Simulation summary

| Crystal | Symmetry | Case | experimental value | Functional | Remark | Result |
|---|---|---|---|---|---|---|
| In4Ta2O11 | P-1 | - | - | SevenNet-0 (machine-learned potential) | - | ΔE_f -2.05 eV atom⁻¹ |
| HfFe6Ge4Si2 | P6/mmm | - | - | HSE06 hybrid DFT | doubtful: this method may have relaxed the cell to another structure than the given one | volume per atom 14.1 Å³/atom |
| Nb2Se | P4/nmm | - | - | r²SCAN+rVV10 | doubtful: it includes the strain energy of another functional's geometry | ΔE_f -0.63 eV atom⁻¹ |
| Cd5ZnSSe5 | P3m1 | - | - | GGA-PBEsol | - | calculated minimum vertical band gap 0.512 eV |
| Ba2IrPtIn4 | Amm2 | +2% uniaxial strain along [010] | - | GGA-PBEsol | - | calculated bandgap energy 0.00 eV |
| Zn6S2Te3Se | P1 | at 2 GPa | - | r²SCANh | - | calculated bandgap energy 2.36 eV |
| Hf6NiPt | Pm-3 | - | - | HSE06 hybrid DFT | - | ΔE_f -0.23 eV atom⁻¹ |
| Ti3Pb | Pm-3m | - | - | PBEsol+DMFT | - | long-time d-shell moment in the paramagnet (maximum over sites) 0.429 μ_B; maximum short-time (τ = 0) d-shell moment 1.718 μ_B; mass enhancement m*/m 1.408 |
| Ca4MgTe5 | R-3m | at 1.5 GPa | - | HSE06 hybrid DFT | - | calculated bandgap energy 2.23 eV |
| MgCN2 | P6_3/mmc | - | MgCN2 (R-3m): formation enthalpy = -61 kcal/mol (298 K) | DFT-LDA | doubtful: it includes the strain energy of another functional's geometry | ΔE_f -0.93 eV atom⁻¹ |
| SrAu2GeS4 | I222 | - | - | evGW0@r²SCAN | - | calculated bandgap energy 1.74 eV |
| Nb4CrFeB4 | P4/m | - | - | PBEsol+SOC | - | average DOS within approximately ±0.2 eV of the Fermi level 0.424 states/eV per atom; largest local spin magnetic moment μ_spin 1.679 μ_B; maximum absolute local orbital moment 0.052 μ_B |